Calculated properties

DFT-PBE run on ordered Mg0.75Zn0.25O [P-42m, no. 111], -1% biaxial strain in the (001) plane finished: a-axis lattice constant = 4.563 Å, c = 4.673 Å
RPBE run on Nb-Mo compound NbMo2 [Fmmm, no. 69], (100) surface, 6.3-Å-thick slab (remark: doubtful: it includes the strain energy of another functional's geometry) finished: E_surf = 3.15 J/m^2
DFT-PBE run on ordered Ga0.5Al0.5N [Pmn21, no. 31] finished: a-axis lattice constant = 3.172 Å, lattice constant b = 5.495 Å, c = 5.136 Å, ρ = 4.627 g/cm3, average nearest-neighbor distance = 1.915 Å, closest atom–atom distance = 1.895 Å
HSEsol run on α-SnS [Pnma], In substituting for Sn, 6.25% In finished: calculated widest DOS gap near the Fermi level E_F = 0.424 eV, calculated HOMO-LUMO energy gap ΔE_HL = 0.000 eV; vs experimental value: undoped SnS (orthorhombic, Pnma): band gap 1.1 eV (approximate)